Simulation summary

Formula	Symmetry	System	Theory	Remark	Result
(100) orthorhombic Ti2Co3Al surface	Cmmm	8.2 Å film	N12	-	net spin moment 0.0 μ_B/atom
hexagonal MgMoN2	P6_3/mmc	Mg-site Bi, 1 in 8	rVV10	-	calculated largest spacing between adjacent energy levels near the Fermi level 0.632 eV; calculated energy separation between the highest filled and lowest empty states 0.000 eV
(100) tetragonal ZrInTe surface	I4/mmm	6.0 Å film	GAM	-	E_vac − E_F 4.0 eV
tetragonal Ba2Mg2As2O	I4/mmm	-	HSE06 hybrid DFT	-	mean atomic volume 24 Å³ per atom
orthorhombic HfTi4Mo3Si8	Pmm2	Si-site Ge (site 2 of 4), 1 in 16	HSE06 hybrid DFT	-	density of states within about 0.4 eV of the Fermi energy 0.367 states/eV per atom
(11-20) trigonal platinum monoboride surface	P-3m1	7.7 Å film	HSE06 hybrid DFT	-	density of states within about 0.2 eV of the Fermi energy 0.174 states/eV per atom
WTiMo2Se8	Cm	Sb substituting for Se (site 4 of 8), 1 in 16	HSE06+D3(BJ)	-	density of states within about 0.4 eV of the Fermi energy 0.197 states/eV per atom
monoclinic Cd4Zn2STe5	Cm	-	r²SCAN+rVV10	-	calculated largest spacing between adjacent energy levels near the Fermi level 1.069 eV; calculated energy separation between the highest filled and lowest empty states 1.069 eV
W2SeTe3	P-6m2	Fe substituting for W (site 1 of 3), 1 in 12	r²SCAN+rVV10	-	calculated energy separation between the highest filled and lowest empty states 0.000 eV
rhombohedral Lu8O8H3F5	R3m	-	DFT (PBEsol)	-	compression modulus 143 GPa
monoclinic Ge5Si2C9	Pm	-	BEEF-vdW	doubtful: it includes the strain energy of another functional's geometry	E_f 0.8 eV atom⁻¹
rhombohedral LaAuS2	R-3m	Au-site Pt, 1 in 7	mTASK	-	net spin magnetic moment per cell 1.001 μB; highest spin moment of any atom 0.628 μB
(101) tetragonal Sc5Co4Cu surface	P4/mmm	12.0 Å film	DFT-LDA	doubtful: it includes the strain energy of another functional's geometry	E_surf 2.3 J m⁻²
tetragonal TaVPd2	P4mm	-	LAK	-	net spin moment 0.2 μ_B/atom
triclinic LaO2	P-1	-	BEEF-vdW	-	density of states within about 0.4 eV of the Fermi energy 0.802 states/eV per atom
orthorhombic Sc5Sb4Bi	Immm	neutral missing Sc atom (site 1 of 3), 30-atom cell, from the pure elements	r²SCAN+SOC	doubtful: it includes the strain energy of another functional's geometry	formation energy 3.7 eV
RhCoZnAl	F-43m	(110) surface, 6.2 Å film	DFT (PBEsol)	doubtful	density of states within about 0.2 eV of the Fermi energy 0.971 states/eV per atom; spin polarization P close to the Fermi level -49.41 %
NaO	P63/mmc	(11-20) surface, 5.5 Å film	HSE06 hybrid DFT	-	E_vac − E_VBM 4.1 eV
monoclinic LaScGe2O7	C2	neutral missing O atom (site 2 of 4), 33-atom cell, from the pure elements	HSE06 hybrid DFT	-	formation energy 3.8 eV
gamma2-Mn5Al8	-	Mn-site W (next to 7 Al and 5 Mn), 1 in 10	r2SCAN meta-GGA	doubtful	substitution energy 0.2 eV
monoclinic Mo2SeS3	Pm	-	HSE06+D3	-	mean interlayer distance 6.315 Å
(0001) rhombohedral Sc2Pd2Sn surface	R-3m	9.8 Å film	rMS-RPBEl	doubtful: it includes the strain energy of another functional's geometry	E_surf 1.3 J m⁻²
tetragonal CuTi2Te4	I4_1/amd	Ti-site Hf, 1 in 8	HSE06 hybrid DFT	doubtful: the cells may be in different spin or electronic states, so their differences needn't come from the stated change	density of states within about 0.4 eV of the Fermi energy 0.202 states/eV per atom; spin polarization P close to the Fermi level 38.63 %; net spin magnetic moment per cell 4.773 μB; highest spin moment of any atom 0.943 μB
Sr2SH2	P-3m1	-	HSE06 hybrid DFT	-	calculated bandgap 2.8 eV
MnFeGa12	Amm2	Zn substituting for Ga (next to 1 Fe and 10 Ga), 1 in 24	AM05	doubtful: it includes the strain energy of another functional's geometry	substitution energy -0.2 eV
tetragonal Ba2MgZn3Si4	P-4m2	Zn-site In (4-fold site), 1 in 12	DFT (PBEsol)	-	density of states within about 0.4 eV of the Fermi energy 0.235 states/eV per atom
cubic Cs2CdNiF6	Fm-3m	-	HSE06 hybrid DFT	not the ground state	calculated bandgap 5.5 eV
orthorhombic NbCl2BrI	Immm	neutral missing I atom, 30-atom cell	vdW-DF-cx	-	net spin magnetic moment per cell 0.997 μB; highest spin moment of any atom 0.198 μB
tetragonal MgLa12Al3	P4/mmm	neutral missing Al atom (site 1 of 2), 32-atom cell, from the pure elements	HSE06 hybrid DFT	doubtful: it includes the strain energy of another functional's geometry	formation energy 2.8 eV
monoclinic MgHfTi2O7	C2	neutral Ti self-interstitial, 33-atom cell, from the pure elements	MS-PBEl	doubtful: it includes the strain energy of another functional's geometry	formation energy 1.6 eV
(100) tetragonal Sr2Ag2In surface	P4/mbm	8.1 Å film	HISS	doubtful: it includes the strain energy of another functional's geometry	E_surf 0.6 J m⁻²
WO3	P-421m	Fe substituting for W, 1 in 8	DFT (PBEsol)	-	net spin magnetic moment per cell 3.999 μB; highest spin moment of any atom 1.742 μB